Calculated properties

1. Co substitutional at the Hf site of freestanding single-layer 1T-HfSe2: HSE06 (remark: such sites, shapes and spins missed their lab check) total magnetic moment (spin only) in charge state 0 3 μB, nearest-neighbor distance of the Co atom (to Se) in the 0 charge state 2.43 Å, net Bader charge of Co in the 0 charge state 0.86 e, total magnetic moment (spin only) in charge state -1 2 μB, nearest-neighbor distance of the Co atom (to Se) in the -1 charge state 2.52 Å, net Bader charge of Co in the -1 charge state 0.88 e
2. near-interface O vacancy in a-SiO2/β-Ga2O3(-201), at a depth of 3.0 Å in amorphous SiO2 from interface 1, 2-fold coordinated by Si: HSE06 (remark: one site in one model) total spin magnetic moment (q = 0) 0.00 μB, d_min(Si–Si) across the vacancy, q = 0 2.39 Å
3. extra In atom at an interstitial site near the amorphous Al2O3/amorphous InGa3Zn2O8 interface, 2.8 Å into the amorphous InGa3Zn2O8 from interface 1, bonded to 6 O at charge +3, bonded to 1 Ga + 3 O at charge +1: HSE06 (remark: one site in one model) total spin magnetic moment (q = +1) 0.00 μB, shortest bond length of the In atom, to O, charge state +1 2.218 Å, IAO partial charge on In (charge state +1) 0.64 e
4. interstitial Ge atom in Si-rich hydrogenated amorphous silicon nitride (a-SiN:H) containing 13 at.% H, q = 0, mean over supercells: r2SCAN (remark: the glass is a bond-switching model) total spin moment at the transition state (TS) of the hop 0.0 μB, nearest-neighbor distance of Ge at the transition state of migration 1.99 Å, distortion energy of the amorphous matrix at the saddle point for migration 3.06 eV
5. interstitial Ni atom in hydrogenated amorphous silicon containing 10 at.% hydrogen, q = 0, mean over supercells: r2SCAN (remark: a learned potential made the glass) total spin magnetic moment at the initial NEB endpoint 0.0 μB, d_min(Ni–X), X = any atom, migration initial state 2.01 Å, E_strain(IS) of the amorphous host, migration 0.20 eV
6. O vacancy with added 2 H near the interface of amorphous Al2O3 on SnO(001), 1.1 Å deep in a-Al2O3, measured from interface 1: HSE06+D3(BJ) (remark: one site in one model) total spin magnetic moment (q = 0) 0.00 μB
7. Al2SiO5/GaN(0001) interface with a nearby nitrogen vacancy, 1.5-Å depth in GaN relative to interface 1, (0001) (Ga-polar) GaN face adjoining Al2SiO5, bonded to 4 Ga atoms: HSE06 (remark: one site in one model; the defect moves or rebonds away from this site) total spin magnetic moment (q = +3) 0.00 μB, d_min(Ga–Ga) across the vacancy, q = +3 3.19 Å
8. an O vacancy with 2 N in place of 2 O beside it near the interface of orthorhombic Hf0.5Zr0.5O2(100) on amorphous SiO2, 0.3 Å into the orthorhombic Hf0.5Zr0.5O2 from interface 1: HSE06 (remark: one site in one model) total spin magnetic moment (q = +4) 2 μB, largest Hirshfeld-projected spin on any one atom, an N atom, charge state +4 1.11 μB
9. F-decorated V_N near the interface between Si3N4 and the polar GaN surfaces, interface 1 (Si3N4 on Ga-polar GaN(0001)), 3.9 Å into the GaN: HSE06 (remark: one site in one model) total spin magnetic moment (q = +2) 0.00 μB, shortest bond length of the F atom, to Ga, charge state +2 2.147 Å, IAO partial charge on F (charge state +2) -0.44 e
10. N on Si's site with added H near the interface of Si3N4 on Si(001), 4.3 Å into the Si from interface 1: HSE06 (remark: one site in one model) total spin magnetic moment (q = +1) 1 μB, largest Hirshfeld-projected spin on any one atom, an Si atom, charge state +1 0.45 μB
11. interstitial C close to the interfaces between SiO2 and both polar basal faces of 4H-SiC (model 3), 0.9 Å into the amorphous SiO2 from interface 1, the Si face, (0001), of 4H-SiC against SiO2, bonded to 1 C + 1 H at charge +2, bonded to 1 C + 1 H + 1 Si at charge -2: HSE06 (remark: one site in one model; the defect moves or rebonds away from this site) total spin magnetic moment (q = +2) 0.00 μB, shortest bond length of the C atom, to H, charge state +2 1.066 Å, IAO partial charge on C (charge state +2) -0.18 e
12. single oxygen vacancy co-decorated with H and F near the amorphous HfO2/amorphous SiO2 heterointerface, 0.3 Å deep in a-HfO2, measured from interface 1: HSE06 (remark: one site in one model) total spin magnetic moment (q = 0) 0.00 μB
13. one Sn atom incorporated in the a-SiC:H network with 42% H, q = +2, average of the lowest-energy sites of the cells: r2SCAN (remark: the glass is a bond-switching model) total magnetic moment 0.0 μB
14. O vacancy with added 2 H near the interface of amorphous Al2O3 on ZnO(11-20), 0.5 Å from interface 1 on the ZnO side: HSE06 (remark: one site in one model; the passivant doesn't stay bonded at the defect) total spin magnetic moment (q = +4) 0.00 μB
15. single H2 molecule on freestanding single-layer 1H-MoS2 with a V_MoS6 vacancy complex (one Mo and all six neighbouring S removed), dissociated and chemically bound to the sheet: rev-vdW-DF2 on r2SCAN+rVV10 geometries (remark: one such state, which may not be the lowest) total spin magnetic moment 4 μB
16. silicon dangling bond back-bonded to three N atoms with an S atom added, near the interface of SiO2 on Si3N4, 6.8 Å deep in a-Si3N4, measured from interface 1: HSE06 (remark: one site in one model; the passivant also bonds to other atoms) total spin magnetic moment (q = -2) 1 μB, shortest bond length of the S atom, to Si, charge state -2 2.234 Å, IAO partial charge on S (charge state -2) -0.23 e, largest Hirshfeld-projected spin on any one atom, an N atom, charge state -2 0.37 μB